{"formula": "loss of iodine to the surface, cyclo[CH(SiI)CHCHCHCH]* → cyclo[CH(Si)CHCHCHCH]* + I*, on Ru/Si-terminated CsCl-type RuSi(110)", "xc": "harmonic transition-state theory on rev-vdW-DF2", "remark": "this method missed its lab check on barriers; close to its periodic image, so may depend on the cell's size; the barrier may be far too high, as the path may not begin at the reactant's lowest pose; DFT didn't follow the whole path", "log10 of the rate constant of the forward reaction in s⁻¹ at 200 °C": 8.4, "log10 of the rate constant of the forward reaction in s⁻¹ at 300 °C": 9.1, "log10 of the rate constant of the forward reaction in s⁻¹ at 400 °C": 9.6, "log10(k_rev/s⁻¹) at 300 °C, per site at unit coverages": 9.3}
{"formula": "the aqueous cleavage of the Ge-Ge bond of GeH(GeH3)(SiH3)-GeH3 (a cluster model of SiGe) by F⁻", "case": "3 further explicit waters, etchant at 1 mol/L, direct path with no adduct", "xc": "LC-ωPBE-D3(BJ)/SMD//B3LYP-D4", "remark": "this method missed its lab check", "G(reactant complex) − G(separated reactants) at 25 °C [kJ mol⁻¹]": 33.8, "Gibbs free energy change from the separated reactants to the bond-cleaved intermediate bearing a new group on the central atom at 25 °C [kJ mol⁻¹]": 162.6, "G_rel of the second TS (H transfer and Ge–O bond formation, 25 °C, zero at the isolated reactants) [kJ mol⁻¹]": 178.3, "ΔG(separated reactants → product complex) at 25 °C [kJ mol⁻¹]": 78.2}
{"formula": "gaseous GaMe3(CO)", "case": "name: carbonyltrimethylgallium", "xc": "ωB97X-D3(BJ)", "vibrational zero-point energy [eV]": 3.103}
{"formula": "In₂O₃ (bixbyite), (111) surface, no adsorbates", "case": "reaction In* + 3 HCl(g) + DME(g) → In vacancy holding 3 H + InCl3(DME)(g) (DME = 1,2-dimethoxyethane) at a top In atom (originally bonded to 5 O), surface area of 1.78 nm² per cell", "xc": "ωB97M-V//r2SCAN+rVV10", "remark": "not checked against measurements; the last uptake includes an O atom's return to its site", "net reaction energy per atom removed [eV]": -2.64}
{"formula": "elementary step CH₂C* + O* → CHC* + OH* on Ru(0001)", "xc": "optB88-vdW//rev-vdW-DF2", "remark": "not checked against measurements", "ΔE_r (each adsorbed species calculated separately) [eV]": 0.73}
{"formula": "extra Ti atom on the surface of free-standing pentagonal monolayer PdSe₂", "xc": "rev-vdW-DF2", "remark": "such values missed their lab check", "transition level ε(+1/0) measured from the VBM [eV]": -0.06, "transition level ε(+1/0) measured down from the CBM [eV]": 1.45, "vacuum-referenced (+1/0) charge transition level [eV]": -5.66, "transition level ε(0/-1) measured from the VBM [eV]": 1.22, "transition level ε(0/-1) measured down from the CBM [eV]": 0.17, "vacuum-referenced (0/-1) charge transition level [eV]": -4.38}
{"formula": "CN* on Al/Ni-terminated NiAl(110)", "case": "in-plane cell area 0.94 nm²", "xc": "rev-vdW-DF2", "remark": "may be far too high, as forms that rebuild the surface were set aside", "φ (coverage 12.8 nm⁻²) [eV]": 8.26, "adsorbate Bader charge, averaged over the adlayer, at 12.8 adsorbates/nm² [e]": -0.84}
{"formula": "a-SiO₂ surface at a coverage of 4.1 OH/nm²", "case": "band of the antisymmetric C-H stretch of CH3 bonded to Si (6 modes per cell) at the reacting site after the step O-H* + SiMe3(OEt) → O-SiMe3* + EtOH, in-plane cell area of 1.5 nm²", "xc": "r2SCAN+rVV10", "remark": "not checked against measurements; one small patch, and a learned potential made the glass; the product may have lower forms", "infrared intensity I_⊥ (per cell, field perpendicular to the surface plane) [km/mol]": 11}
{"formula": "rupture of the Si–N bond of Si(OH)₃-NH₂ (a molecular model of silicon nitride) by the OH⁻ anion together with the N(CH₃)₄⁺ cation in water", "case": "reactants plus 3 explicit H2O, preformed etchant complex conc. 1 M, associative mechanism", "xc": "ωB97M-V/SMD//B3LYP-D4", "remark": "this method missed its lab check", "IM3 adduct electronic energy (vs. free reactants) [kJ mol⁻¹]": -84.8, "electronic energy of the fourth saddle point (Si–N dissociation step) relative to the separated-reactant asymptote [kJ mol⁻¹]": -77.1, "ΔE_elec of the product complex vs. separated reactants [kJ mol⁻¹]": -124.6}
{"formula": "gas-phase dissociative ionization e⁻ + InH3(NCMe) → InH3⁺ (as loosely held pieces) + MeCN + 2 e⁻", "case": "NCMe: acetonitrile", "xc": "PBE0-D3(BJ)//ωB97X-D3(BJ)", "remark": "not checked against measurements", "thermodynamic threshold energy at 0 K [eV]": 9.99}
{"formula": "isolated MgO(110) slab of 12 cation planes built from the B1 (Fm-3m) phase", "case": "before adsorption", "xc": "r2SCAN+rVV10", "remark": "not checked against measurements", "average nearest-neighbour bond length in cation plane 1 counted inwards from the surface (mean of upper and lower faces) [Å]": 2.038, "average nearest-neighbour bond length in cation plane 2 counted inwards from the surface (mean of upper and lower faces) [Å]": 2.077, "average nearest-neighbour bond length in cation plane 3 counted inwards from the surface (mean of upper and lower faces) [Å]": 2.096, "average nearest-neighbour bond length in cation plane 4 counted inwards from the surface (mean of upper and lower faces) [Å]": 2.092, "average nearest-neighbour bond length in cation plane 5 counted inwards from the surface (mean of upper and lower faces) [Å]": 2.094, "average nearest-neighbour bond length in cation plane 6 counted inwards from the surface (mean of upper and lower faces) [Å]": 2.093}
{"formula": "InP", "case": "Re_In defect, electrically neutral, 1x10^20 defects/cc", "xc": "PBEsol (partly with r2SCAN force constants) + T-matrix and Boltzmann transport", "remark": "the same calculation in r2SCAN missed its lab check; from a small supercell, whose images affect the defect strongly", "LTC at room temperature with the defect modelled solely by its mass difference ΔM [W m⁻¹ K⁻¹]": 28.1, "lattice thermal conductivity at room temperature with defect scattering from force-constant changes only [W m⁻¹ K⁻¹]": 28.1}